compound  symmetry  system  functional  remark  result
near-interface Zn_Hf in an a-HfO2/a-InGa3Zn2O8 stack  -  layer: amorphous HfO2, distance from interface 2: 1.3 Å, bonded atoms: 6 O  HSE  one site in one model; involves a charge at which the stack's own anions bond to each other; not converged with the cell's size; this method missed its lab check; includes rebonding  mass-weighted distortion ΔQ (+2/-2) 15.9 amu^½ Å
amorphous In-Ga-O with In:Ga = 1:2  -  Ga atom (bonded to 5 O at 1.87 to 2.34 Å), undefected host, quenched structure no. 5  r²SCAN with semicore states  such values missed their lab check; a learned potential made the glass  ⁷¹Ga QCC (C_Q) -14.2 MHz
clean Ru(0001)  -  C atom (bonded to H and 2 C) of intact adsorbed Pt(MeCp)Me3, areal coverage of 0.99 per square nanometer  r²SCAN on r²SCAN+rVV10 geometries  partly dissociated, with a bond stretched by over 18%; at best metastable, as a reacted form is lower  ground-state partial charge on C from Bader analysis 0.03 e; Bader atomic charge q(C) in the core-hole final state, hole charge counted -1.22 e; number of electrons gained by the adsorbate on core-hole formation from Bader analysis, which overestimates the charge transfer 0.78
V_O + H near the interface of a-Al2O3 on a-InGaZnO4  -  d_int = 2.0 Å (in a-Al2O3, from interface #1)  HISS  one site in one model; the defect moves or rebonds away from this site; a lower structure may be missing; the passivant doesn't stay bonded at the defect; includes a wider rearrangement of the stack; its depth differs with its charge; not checked against measurements  ΔE of the passivation reaction with H2 molecules as reference, EF = midgap of a-InGaZnO4 (ΔE < 0 exothermic) -2.14 eV
Co  Fm-3m  adsorbed atomic H on the (111) surface, unreconstructed, with the B step (close-packed, with a triangular microfacet), on the vicinal (332) surface with terraces 11.3 Å wide, one H per 7.3 Å of step, with H in the terrace's middle, in an fcc hollow, bonded to 3 Co of the terrace  r²SCAN+rVV10 on rescaled PBEsol geometries  -  magnetic moment on the H atom 0.0 Bohr magnetons
tetragonal magnesium zinc selenide (MgZnSe2)  P-4m2  C dopant on a Mg site (C_Mg), ordered alloy  HSE  -  shortest C–Se bond length, q = +2 2.03 Å; C off-site displacement, q = +2 0.02 Å; shortest C–Se bond length, q = +1 1.93 Å; C off-site displacement, q = +1 0.61 Å; shortest C–Se bond length, q = 0 1.68 Å; C off-site displacement, q = 0 2.58 Å
the gas-phase abstraction Sc(Me-amd)Cp2 + OH → Sc(CH3NC(CH2)NCH3)Cp2 + H2O  -  Me-amd: N,N'-dimethylacetamidinate  ωB97X-D3(BJ)  -  reacting C-H bond length in reactant 1 1.10 Å; BO_Mayer(C–H) of the reacting bond in reactant 1 0.94; net charge on the Sc atom in reactant 1 by Hirshfeld partitioning 0.42 e; Hirshfeld atomic charge of the carbon at the reaction centre in the first reactant -0.10 e
amorphous InGaZnO4 with 6.9 OH per nm²  -  band of the O-H stretch of weakly hydrogen-bonded OH bonded to two Zn (one mode per cell) at the reacting site after the step O-AlCl2* + H2O → O-AlCl(OH)* + HCl (earlier: AlCl3 monomer binds at O-H and loses Cl as HCl), 1.2 nm² cell  rev-vdW-DF2  one small patch, and a learned potential made the glass; the product may have lower forms  average length of the stretching bonds 0.978 Å
slab model of the tetragonal ZrO2 (110) surface (P42/nmc, free-standing, 6 cation layers)  -  planes indexed in a 3.6 Å × 3.6 Å × 5.2 Å cell, 3 O → 2 N exchanges at a coverage of 1 per 26 Å² cell on each face  r²SCAN+rVV10  not checked against measurements; it may have no barrier to the lower form; only metastable  cation sublattice layer spacing L1–L2 (L1 at the surface, both faces averaged) 2.482 Å; cation sublattice layer spacing L2–L3 (L1 at the surface, both faces averaged) 2.551 Å; cation sublattice layer spacing L3–L4 (L1 at the surface, both faces averaged) 2.516 Å
cubic BAs  -  Y dopant on a B site (Y_B), RTA at 300 K, 1×10²⁰ cm⁻³ defects in the +2 charge state, Y displaced from the lattice site on relaxation, without phonon–carrier scattering  HSE06 (partly with r²SCAN force constants) + T-matrix and Boltzmann transport  the same calculation in r2SCAN missed its lab check on dopants that give free carriers; rough, as its electronic state depends on the k-points; the force constants are rough  frequency below which phonons carry 50% of the heat 1.8 THz; MFP below which phonons contribute 50% of the lattice thermal conductivity 240 nm
first transition state in the aqueous cleavage of the Si-N bond of Si(NHSiH3)2(OH)-NHSiH3 (a cluster model of silicon nitride) by H2O2 (keeping its O-O bond)  -  3 further explicit waters, etchant at 1 mol/L, associative path; at this point: Si-O forms  B3LYP-D4/C-PCM  -  Si–N distance to the leaving group 1.836 Å; absolute value of the imaginary frequency 106 cm^-1; Si···O distance for the bond being formed 2.487 Å; ∠(incoming group···central atom–leaving group) 76 °
monoclinic HfO2  -  La–W complex (La_Hf–W_Hf), defect charge of +1  r²SCAN  -  Bader charge of one O atom 1.3 Å from the defect center -1.20 e; Bader charge of one O atom 1.4 Å from the defect center -1.13 e; Bader charge of one O atom 2.4 Å from the defect center -1.17 e; Bader charge of one O atom 2.6 Å from the defect center -1.32 e; Bader charge of one O atom 2.7 Å from the defect center -1.28 e; Bader charge of one O atom 2.8 Å from the defect center -1.34 e
F/GaAs(110) with 22.2 F atoms nm⁻² adsorbed on the originally clean surface  -  reaction F(g) → F(surface), lateral cell area of 1.35 nm²  r²SCAN+rVV10  this method missed its lab check on metals; a rebuilt layer, which a real surface needn't reach  integral reaction energy at this coverage, averaged from zero coverage -4.29 eV
a free-standing (01-11) film of 6 cation layers cut from hexagonal (P-3m1) La2O3  -  indexed on a 3.9 × 3.9 × 6.1 Å cell, at +2% biaxial strain, bare  r²SCAN+rVV10  not checked against measurements  effective coordination number (ECoN) of cation layer 1, counted from the surface (average of the two surfaces) 4.8; effective coordination number (ECoN) of cation layer 2, counted from the surface (average of the two surfaces) 5.9; effective coordination number (ECoN) of cation layer 3, counted from the surface (average of the two surfaces) 5.8
an intermediate of the gas-phase ligand exchange SnCl2 + Ga(CH3)3 → Sn(CH3)Cl + Ga(CH3)2Cl  -  singlet, with both the old and the new bonds  PW6B95-D3(BJ)//ωB97X-D3(BJ)  not checked against measurements  enthalpy relative to the separated reactants at 298 K -50.9 kJ mol⁻¹
rutile GeO2  P42/mnm  N on O's site, net spin 1 μB at charge 0 and 0 μB at charge -1  HISS  -  total mass-weighted distortion ΔQ (0/-1) 1.79 amu^½ Å; largest shift in atomic position between the relaxed 0 and -1 charge states 0.14 Å
cubic Y2O3  Ia-3  Ni on Y's site, on the Y site with 6 O neighbours at a mean 2.28 Å, net spin 1 μB at charge -2 and 0 μB at charge -3, in a metastable form at charge -2  r²SCAN  it has rearranged away from the named sites; such values missed their lab check  Franck–Condon relaxation energy in charge state -2 after a vertical transition from charge state -3 1.10 eV; Huang–Rhys factor in charge state -2, starting from the geometry of charge state -3 43; effective vibrational energy ħΩ of the charge -2 state along the -2/-3 configuration coordinate 21 meV; Franck–Condon relaxation energy in charge state -3 after a vertical transition from charge state -2 1.21 eV; Huang–Rhys factor in charge state -3, starting from the geometry of charge state -2 37; effective vibrational energy ħΩ of the charge -3 state along the -2/-3 configuration coordinate 28 meV
the gas-phase reaction AlMe2(tBu) → AlHMe2 + Me2C=CH2  -  -  PBE0-D3(BJ)  the same calculation in ωB97M-V missed its lab check  single-step entropy of the transition state relative to the reactants at 298 K and 1 bar -25 J/(mol K)
wurtzite AlN  P6_3mc  Hf–H complex (Hf_Al–H_i), charge -1, C1 symmetry, local vibrational mode: the 3rd highest of 3  HSE06 at r²SCAN's lattice  -  harmonic wavenumber 1275 cm^-1
gaseous LaEt2(NH2)  -  name: amidodiethyllanthanum  ωB97X-D3(BJ)  -  Hirshfeld partial charge on lanthanum 0.82 e; net Hirshfeld charge on each C2H5 ligand -0.25 e; Hirshfeld charge on the NH2 ligand -0.33 e
CuBr(110)  -  1.78 nm² cell  r²SCAN+rVV10  the whole slab distorted, so it may not be the real surface  valence band edge of the slab, referenced to the vacuum level -5.33 eV; conduction band minimum of the slab relative to vacuum -3.91 eV
Si on Ga's site with added H near the interface of Al2O3 on cation-terminated In0.5Ga0.5As(001)  -  In0.5Ga0.5As side, 3.7 Å from interface 1, i.e. the upper (001) face of In0.5Ga0.5As with cation termination meeting Al2O3  HSE  one site in one model; one charge is only metastable; the passivant doesn't stay bonded at the defect; includes a wider rearrangement of the stack; this method missed its lab check  energy of the +2/+1 transition level relative to the valence-band edge of In0.5Ga0.5As 0.98 eV
wet-etch step in which HF in water breaks the Sn-O bond of the SnO2 cluster model Sn(OH)3-OSn(OH)3  -  +6 explicit H₂O, c(etchant) = 1 mol/L, metal first coordinates the entering group, alternative to the most favorable path found  ωB97M-V/C-PCM//B3LYP-D4  this method missed its lab check; the metal has fewer neighbors than in many solids, so may react far more easily than its film; the metal may hold too few waters; ωB97M-V's barriers on metals are below measured ones; forms with a further bridge, which can be much lower, were left out  largest free energy barrier at 25 °C measured from the reactants or any preceding minimum 58.6 kJ mol⁻¹
[Hf(C2H3O2)(OH)2(H2O)4]+ in water  -  dodecahedral, singlet, ligand bound by 2 carboxyl O; ligand, in any protonation state: acetate  ωB97M-V/SMD//B3LYP-D4 with 12 explicit outer waters  -  total outer-water charge (IAO) 0.22 e